First-principles data

Ta substituting for Al at the Σ5 (210)[001] symmetric tilt grain boundary in L1_2-Al3Sc, one solute atom per 1.12 nm²; RPBE (remark: not checked against measurements); solute segregation energy to the energetically preferred site from a substitutional site in bulk Al3Sc (negative if bound): -0.65 eV
S substituting for Al at the coincidence interface of Al3Sc(111) with Si-terminated 3C-SiC(111), one solute atom per 1.16 nm², matched at 4:13 surface cells, rotated by 13.9°, SiC strained by 4.1% and 4.1%; r2SCAN (remark: not checked against measurements; an idealized interface, with no sites tried inside the SiC); solute segregation energy to the energetically preferred site from a substitutional site in bulk Al3Sc (negative if bound): -1.84 eV
substitutional Cl on Al sites at the Al3Sc(111)/TiN(111) interface (N-terminated TiN), one solute atom per 0.87 nm², matched at 1:4 surface cells, rotated by 0°, TiN strained by -3.4% and -3.4%; PBEsol (remark: not checked against measurements; an idealized interface, with no sites tried inside the TiN); solute segregation energy to the energetically preferred site from a substitutional site in bulk Al3Sc (negative if bound): -0.55 eV
Si in place of an interfacial Al atom in the Al3Sc(111)/Ti(0001) coincidence cell, one solute atom per 0.87 nm², matched at 1:4 surface cells, rotated by 0°, Ti strained by -1.6% and -1.6%; RPBE (remark: not checked against measurements; an idealized interface, with no sites tried inside the Ti; a lower structure may exist; a lower, rearranged form isn't counted); solute segregation energy to the energetically preferred site from a substitutional site in bulk Al3Sc (negative if bound): -0.44 eV